First-principles data

1. monoclinic Ba4BiTeO in P21/m, #11, v_{Bi}^×, 28-atom simulation cell, with respect to the elemental phases: rev-vdW-DF2 (remark: doubtful: it includes the strain energy of another functional's geometry) formation enthalpy 3.36 eV
2. hexagonal Hf3C2Sb in P63/mmc, #194, v_{Hf}^× (3-fold site), 48-atom simulation cell, with respect to the elemental phases: DFT-PBEsol formation enthalpy 4.23 eV
3. HfZr3Sn2N2 in P3m1, neutral Zr-on-Hf antisite, 32-atom cell, from the pure elements: DFT-PBEsol formation enthalpy -0.25 eV
4. BaSc2Se4O12 in P-1, neutral O interstitial, 38-atom cell, from the pure elements: DFT (r2SCAN) formation enthalpy -0.04 eV